{"formula": "Zn2MgO3", "sg": "Cmc21, No. 36", "case": "-1.5% equibiaxial strain in (001)", "xc": "PBE", "mean electron effective mass [m_e]": 0.23}
{"formula": "PbHgGd", "sg": "P63/mmc, No. 194", "xc": "PBE", "remark": "doubtful", "density of states within about 0.2 eV of the Fermi level [states/eV per atom]": 0.922, "spin polarisation near the Fermi level [%]": -63.76}
{"formula": "zinc-blende AlAs", "sg": "F-43m, No. 216", "case": "-0.75% equibiaxial strain in (001)", "xc": "PET-OMat-S+D3(BJ) (machine-learned potential)", "energy relative to the unstrained cell [meV/atom]": 0.931, "mean in-plane stress, positive in tension [GPa]": -0.852}
{"formula": "ZnMg2Cl6", "sg": "C2/m, No. 12", "xc": "optB88-vdW", "computed band gap [eV]": 4.71}
{"formula": "LiNaSb2Se4", "sg": "Pmm2, No. 25", "case": "[001] axis strained by +2%, remaining dimensions unchanged", "xc": "PBE", "computed band gap [eV]": 0.31}
{"formula": "HfSnS2Se2", "sg": "P3m1", "case": "+1% biaxial strain in the (0001) plane", "xc": "rev-vdW-DF2", "energy relative to the unstrained cell [meV/atom]": 1.971, "mean in-plane stress, positive in tension [GPa]": 1.348}
{"formula": "AlGa4NP4", "sg": "R3m, No. 160", "xc": "PBEsol", "formation energy [eV/atom]": -0.39}
{"formula": "ScBN2", "sg": "P4/mmm, No. 123", "xc": "PBE", "lowest optical phonon at the zone centre (negative if imaginary) [cm⁻¹]": -739.8}